{"formula": "hafnium nitride", "sg": "Fm-3m", "case": "freestanding 2.99-nm-thick (111)-oriented thin film, 23 atomic layers, Hf-terminated on both sides, T = 300 K, transport along [1-21]", "xc": "RPBE on rescaled r²SCAN geometries", "remark": "not checked against measurements; a slightly lower magnetic state may exist", "width-normalized ballistic conductance [G₀/nm]": 27.5, "ballistic conductance per unit area [×10¹⁵ S/m²]": 0.705, "ballistic G/A as a fraction of the bulk value": 0.622, "conductivity relative to bulk at the same constant relaxation time": 0.352}
{"formula": "tantalum disilicide", "sg": "P6_222", "case": "freestanding 2.4-nm-thick (0001)-oriented thin film, 11-monolayer film, J ∥ [10-10], 300 K", "xc": "RPBE on rescaled r²SCAN geometries", "remark": "not checked against measurements", "width-normalized ballistic conductance [G₀/nm]": 12.3, "ballistic conductance per unit area [×10¹⁵ S/m²]": 0.393, "ballistic G/A as a fraction of the bulk value": 1.11, "conductivity relative to bulk at the same constant relaxation time": 0.780}
{"formula": "OsAl", "sg": "Pm-3m", "case": "free-standing 0.75 nm thick (100) film, 5 atomic layers, both faces Al-terminated, 300 K, current along [010]", "xc": "DFT-r2SCAN", "remark": "not checked against measurements", "ballistic Landauer conductance per unit width at μ − E_F = -0.2 eV [G₀/nm]": 6.90, "ballistic Landauer conductance per unit width at μ − E_F = -0.1 eV [G₀/nm]": 6.08, "ballistic Landauer conductance per unit width at μ − E_F = +0.1 eV [G₀/nm]": 5.02, "ballistic Landauer conductance per unit width at μ − E_F = +0.2 eV [G₀/nm]": 4.41}
{"formula": "Os2Al3", "sg": "I4/mmm", "case": "freestanding 0.66-nm-thick (110)-oriented thin film, 3-monolayer film, J ∥ [1-10], 300 K", "xc": "PBEsol on rescaled r²SCAN geometries", "remark": "not checked against measurements", "ballistic Landauer conductance per unit width at μ − E_F = -0.2 eV [G₀/nm]": 6.50, "ballistic Landauer conductance per unit width at μ − E_F = -0.1 eV [G₀/nm]": 6.68, "ballistic Landauer conductance per unit width at μ − E_F = +0.1 eV [G₀/nm]": 6.35, "ballistic Landauer conductance per unit width at μ − E_F = +0.2 eV [G₀/nm]": 5.27}
{"formula": "PtAl", "sg": "P213", "case": "free-standing 1.22 nm thick (100) film, 10 atomic layers, both faces Al/Pt-terminated and cut 0.92 Å above the next Al/Pt layer, with 4.2 H atoms/nm² adsorbed in an ordered layer on the top face, 300 K, current along the less conductive in-plane <100> axis", "xc": "PBEsol on rescaled r²SCAN geometries", "remark": "not checked against measurements", "ballistic Landauer conductance per unit width at μ − E_F = -0.2 eV [G₀/nm]": 4.15, "ballistic Landauer conductance per unit width at μ − E_F = -0.1 eV [G₀/nm]": 4.02, "ballistic Landauer conductance per unit width at μ − E_F = +0.1 eV [G₀/nm]": 4.92, "ballistic Landauer conductance per unit width at μ − E_F = +0.2 eV [G₀/nm]": 5.11}
{"formula": "osmium", "sg": "P6_3/mmc", "case": "freestanding 1.08-nm-thick (0001)-oriented thin film, 5 atomic layers thick, top surface covered by an ordered hydrogen overlayer at 7.7 atoms nm⁻², T = 300 K, current ∥ [1-100]", "xc": "RPBE on rescaled r²SCAN geometries", "remark": "not checked against measurements", "width-normalized ballistic conductance [G₀/nm]": 20.0, "ballistic conductance per unit area [×10¹⁵ S/m²]": 1.42, "ballistic G/A as a fraction of the bulk value": 1.27, "conductivity relative to bulk at the same constant relaxation time": 0.900, "ballistic conductance normalized to the clean-film value in the same crystallographic direction": 0.922}
{"formula": "Pd2Si", "sg": "P-62m", "case": "free-standing 1.25 nm thick (0001) film, 7 atomic layers, both faces Pd/Si-terminated and cut 1.75 Å above the next Pd/Si layer, 300 K, current along [11-20]", "xc": "DFT-r2SCAN", "remark": "not checked against measurements", "ballistic Landauer conductance per unit width at μ − E_F = -0.2 eV [G₀/nm]": 4.67, "ballistic Landauer conductance per unit width at μ − E_F = -0.1 eV [G₀/nm]": 4.22, "ballistic Landauer conductance per unit width at μ − E_F = +0.1 eV [G₀/nm]": 4.38, "ballistic Landauer conductance per unit width at μ − E_F = +0.2 eV [G₀/nm]": 5.02}
{"formula": "zirconium trialuminide", "sg": "I4/mmm", "case": "freestanding 0.83-nm-thick (101)-oriented thin film, D0_23 structure, 17-layer slab, both surfaces Al-terminated, cut plane 0.49 Å above the next Al layer, T = 300 K, current along [1-1-1]", "xc": "PBEsol + non-self-consistent spin-orbit coupling on rescaled r²SCAN geometries", "remark": "not checked against measurements", "width-normalized ballistic conductance [G₀/nm]": 3.54, "ballistic conductance per unit area [×10¹⁵ S/m²]": 0.332, "ballistic G/A as a fraction of the bulk value": 1.05, "conductivity relative to bulk at the same constant relaxation time": 0.447}